We ran PBEsol on rhombohedral CdZn$_{5}$S$_{6}$ (R3) and found that its orientationally averaged effective hole mass (harmonic average) is 0.416 m_e.

We ran mBJ on K6OSe2 (P-3m1) (remark: doubtful) and found that its orientationally averaged effective hole mass (harmonic average) is 4.610 m_e.

When orthorhombic CuInSeS (Pmm2) (1:1 superlattice) is calculated with r2SCAN (remark: doubtful: the gap is so narrow that the bands may be inverted), the orientationally averaged effective hole mass (harmonic average) is 0.433 m_e.

We ran r2SCAN on Rb2Al2AsP (P2/c) (2 + 2 superlattice) and found that its orientationally averaged effective hole mass (harmonic average) is 0.461 m_e.

We ran r2SCAN on MgSiAsP (P-4) (2 + 2 superlattice) and found that its orientationally averaged effective hole mass (harmonic average) is 0.321 m_e.

We ran TASK on monoclinic MgZnSbN$_{3}$ (Cm) (2:2 superlattice) and found that its orientationally averaged effective hole mass (harmonic average) is 0.619 m_e.

We ran HSE06 on trigonal BaAlSnH (P3m1) and found that its orientationally averaged effective hole mass (harmonic average) is 0.216 m_e.

We ran PBEsol on rhombohedral NaLiPbGeBr$_{3}$Cl$_{3}$ (R3) (1:1 superlattice) and found that its orientationally averaged effective hole mass (harmonic average) is 1.016 m_e.